[scalar-relativistic PBE0] isolated neutral Li–F diatomic system, lowest electronic state found, relative to the separate atoms (remark: not checked against measurements): E_int at R = 0.6 Å = 52.85 eV, E_int at R = 0.7 Å = 32.90 eV, E_int at R = 0.8 Å = 18.18 eV, E_int at R = 0.9 Å = 8.349 eV, E_int at R = 1 Å = 2.202 eV, E_int at R = 1.1 Å = -1.497 eV
[HSE06 (relaxed in HSE06) + transition-state theory with r2SCAN prefactors] H at an interstitial site in amorphous In-Zn oxide (In:Zn = 1:3 at. ratio), mean over sites (remark: a learned potential made the glass; not checked against measurements): log₁₀ Γ (Γ in s⁻¹), minimum-barrier O-to-O proton hop, charge +1, T = 100 °C = 5.7, log₁₀ Γ (Γ in s⁻¹), minimum-barrier O-to-O proton hop, charge +1, T = 250 °C = 7.8, log₁₀ Γ (Γ in s⁻¹), minimum-barrier O-to-O proton hop, charge +1, T = 400 °C = 8.9
[transition-state theory on r2SCAN+rVV10] amorphous Si3N4 with 4.3 NH2 and 4.3 NH per nm², reaction N-H* + SiH3(nBu) → N-SiH2(nBu)* + H2 (SiH3(nBu) = butylsilane), 1.16 nm² cell, gas at 10 Pa (remark: this method missed its lab check on sticking probabilities; its edge-sharing tetrahedra may be unusually reactive; one patch of a glass that a learned potential made; the slab has a lower form): log10(r_net / s⁻¹) per site at 150 °C, competing reactions neglected = -11.4, log10(r_net / s⁻¹) per site at 250 °C, competing reactions neglected = -9.5, log10(r_net / s⁻¹) per site at 350 °C, competing reactions neglected = -8.2, log10(r_net / s⁻¹) per site at 450 °C, competing reactions neglected = -7.3
[DFT-PBEsol] c-Si, Cu interstitial migration, path: the lowest for long-range travel, charge +1: migration barrier = 0.13 eV
[CCSD(T)//ωB97X-D3(BJ)] gas-phase electron-impact dissociative ionization Ni(NH2) + e⁻ → Ni⁺ + NH2 + 2e⁻ (remark: not checked against measurements; spin-contaminated): thermochemical threshold at 0 K = 10.47 eV
[RPBE//rev-vdW-DF2] c-[C(C(C)(CH3))CHCHC(C)CHCH]* + O* → c-[C(C(C)(CH3))CHCC(C)CHCH]* + OH* on Ru(10-11): activation energy Ea (reference: reactants adsorbed separately) = 1.67 eV
[optB88-vdW//r2SCAN+rVV10] amorphous Ta2O5 with 4.7×10¹⁴ OH/cm², reaction MoOCl4 → MoOCl3* + Cl* (with one of the surface's O pulled off it and onto the Mo), 1.27 nm² cell (remark: r2SCAN+rVV10 missed its lab check on barriers; a lower path may exist; one patch of a glass that a learned potential made; the slab has a lower form): apparent activation energy relative to the separated reactants = -1.25 eV
[PBE0-D3(BJ)] the gas-phase reaction GaMe2(OiPr) + H2O → GaMe2(OH) + iPrOH (remark: not checked against measurements; the saddle lies below the separated products; the reactants first form a complex; the barrier from the reactants' complex may be much higher): one-step enthalpic barrier at 298 K, measured from the isolated reactants = -43.1 kJ/mol, entropic term ΔS‡ of the one-step barrier at 298 K and 1 bar, measured from separated reactants = -164 J/(mol K)
[transition-state theory on rev-vdW-DF2//r2SCAN+rVV10] amorphous HfO2 with 6.7×10¹⁴ OH/cm², reaction Hf(MeCp)2Me2 → Hf(MeCp)2Me* + Me* (Hf(MeCp)2Me2 = dimethylbis(methylcyclopentadienyl)hafnium), 1.19 nm² cell, gas at 10 Pa (remark: this method missed its lab check on sticking probabilities; a lower path may exist; crowded by its periodic images; one patch of a glass that a learned potential made; other bonds change too; with estimated vibrations): log k (base 10, k in s⁻¹) for the surface reaction from the adsorbed state at 250 °C = -2.9
[LC-ωPBE-D3(BJ)/SMD//B3LYP-D4 with no outer waters] [Fe(H2O)6]³⁺(aq) + C6H4N3⁻(aq) ⇌ [Fe(C6H5N3)(OH)(H2O)4]²⁺(aq) + H2O, ligand, in any protonation state: benzotriazole (remark: the same calculation in ωB97M-V/SMD missed its lab check; the method's mean absolute error on like measurements is 8.8 log units): log stability constant (log₁₀ K) at 25 °C = 22.4
[LAK on r2SCAN geometries] low-density a-InGaZnO4 model with ρ = 5.53 g·cm⁻³, Zn atom (bonded to 4 O; 3.81 Å from the defect) at an O vacancy holding one H (charge -1; as H on metal; the missing O was bonded to 1 In and 2 Ga; nearest metals Ga at 1.6 Å, In at 2.3 Å, Ga at 2.6 Å, Zn at 3.5 Å and Ga at 3.5 Å) (remark: such values missed their lab check; a learned potential made the glass; metals trap two of the electrons, and in HSE06 such forms are almost never as stable as charge +1; includes a lasting rearrangement of the glass): C_Q(⁶⁷Zn) = 39.7 MHz
[LAK + a wind-force scattering model] ScAl (Pm-3m), jump of one host Al atom into a neighboring Al vacancy, 3.37 Å jump with fractional vector 1, 0, 0 (remark: the same calculation in r2SCAN missed its lab check; the scattering model may not suit this case; may depend on the cell's size; the crystal distorts easily, so it may depend on the cell; its sign is often wrong in transition metals): electron-wind coefficient K = Z*_wind ρ for current along the jump (negative for a push along the electron flow) = 141 μΩ cm